DFT results

When tetragonal WPtCu (P4/nmm, tetragonal) is calculated with PET-OMat-S (machine-learned potential), the average volume per atom is 14.5 Å3/atom.
We ran HSE06 on tetragonal NbAl2Mn3 (P4/mmm, tetragonal) (on the lattice of HfAl2Mn3) (remark: without LO-TO splitting) and found that its highest-frequency Γ mode without LO–TO splitting is 246 cm^-1.
When cubic SrLaAgIn (F-43m, cubic) is calculated with MACE-MPA-0 (machine-learned potential), the incompressibility is 38 GPa.
We ran MS0 on trigonal In3NAs2 (P3m1, trigonal) (+1% biaxial strain in the (10-10) plane) and found that its average volume per atom is 24.2 Å3/atom.
When trigonal CaZnO2 (P3121, trigonal) is calculated with BEEF-vdW, the lowest Γ-point phonon frequency excluding acoustic modes (imaginary reported as negative) is 35.00 cm^-1.
When triclinic InPS2Se2 (P1, triclinic) is calculated with r2SCAN, the average volume per atom is 27.0 Å3/atom.
When monoclinic Al5N2As3 (Cm, monoclinic) is calculated with r2SCAN, the calculated density is 3.830 g/cm^3, the average nearest-neighbour interatomic distance is 2.071 angstrom, the unit-cell edge length a is 12.20 angstrom, the b-axis lattice constant is 3.626 angstrom, the cell parameter along the c axis is 8.887 angstrom and the conventional unit-cell parameter β is 121.2 deg.
We ran HSEsol on orthorhombic ordered Hg0.8Zn0.2Se0.4Te0.6 (Imm2, orthorhombic) and found that its average volume per atom is 30.3 Å3/atom.
We ran MACE-MPA-0 (machine-learned potential) on Y2Sc2Se3S (Pm) and found that its vt (polycrystal) is 3.114 km/s and its ΘD (elastic) is 367.9 K.
When rhombohedral ordered Ge0.375Si0.625 (R3m, rhombohedral) (+1.6% uniaxial strain along [0001]) is calculated with r2SCAN, the theoretical bandgap energy is 0.59 eV.
We ran PBEsol on tetragonal MnPb2 (I4/mcm, tetragonal) (remark: not the ground state) and found that its average volume per atom is 22.4 Å3/atom.
We ran r2SCAN on rhombohedral CoPt2NiSi2 (R3m, rhombohedral) (+1.5% biaxial strain in the (0001) plane) (remark: without LO-TO splitting) and found that its highest-frequency Γ mode without LO–TO splitting is 375 cm^-1.
When SrScPd2Al (I-4m2) is calculated with r2SCAN, the unit-cell edge length a is 4.292 angstrom, the cell parameter along the c axis is 11.81 angstrom, the calculated density is 5.685 g/cm^3 and the average nearest-neighbour interatomic distance is 2.790 angstrom.
We ran PBEsol on hexagonal BiTeF (P63mc, hexagonal) (-2% biaxial strain in the (0001) plane) and found that its E(ε) − E(0) is 5.270 meV per atom and its ⟨σ∥⟩ (tension positive) is -1.607 GPa.
We ran r2SCAN on cubic Mg2AlNbO6 (Fm-3m, cubic) and found that its lowest Γ-point phonon frequency excluding acoustic modes (imaginary reported as negative) is -322.3 cm^-1.
We ran PBEsol on orthorhombic CaLaPt4 (Immm, orthorhombic) (remark: without LO-TO splitting) and found that its highest-frequency Γ mode without LO–TO splitting is 199 cm^-1.